| compound | symmetry | method | total magnetic moment per atom [μB/atom] |
|---|---|---|---|
| LiTlMgZnS4 | I-4 | r2SCAN+rVV10 | 0.0 |